| formula | space group | system | theory | zero-phonon line (ZPL) for hole capture at q = -1 [eV] | reorganisation energy λ for hole capture by a centre of charge -1 [eV] | average phonon energy for hole capture in charge state -1 [meV] | S (Huang–Rhys, lower bound) for h⁺ capture at q = -1 | classical activation energy for non-radiative capture of a hole by the defect with charge -1 [eV] | PL band maximum ħω_max for radiative capture of a VBM hole in charge state -1 [eV] |
|---|---|---|---|---|---|---|---|---|---|
| orthorhombic CdZn<sub>4</sub>Se<sub>4</sub>S | Imm2, orthorhombic | sulfur-site fluorine (F<sub>S</sub>) | r²SCAN with HSE06 band edges | 1.53 | 0.61 | 18 | 33.6 | 0.35 | 0.92 |